Computed values

We ran rev-vdW-DF2 on SiH3N(CH3)2 adsorbate on delta-Ni2Si(100) indexed with b < a < c, Ni termination, precovered with N(CH3)2 at 3.8 nm⁻² (simulation cell of 1.05 nm² in the surface plane) (remark: the surface itself rearranges; the layer rearranges into a higher form than its reference, and a lower one may exist) and found that its net Bader charge on the adsorbate is -0.06 e, its work function change on adsorption is 0.02 eV and its highest harmonic wavenumber of the adsorbate is 3005 cm-1.

When Ti(C6H6)(ads) on the mixed Si–Ti termination of C54-TiSi2(131) (unit cell edges a < b < c) is calculated with rev-vdW-DF2, the net Bader charge on the adsorbate is 0.51 e, the work function change on adsorption (one adsorbate per 1.11 nm²) is -0.45 eV and the highest harmonic wavenumber of the adsorbate is 3128 cm-1.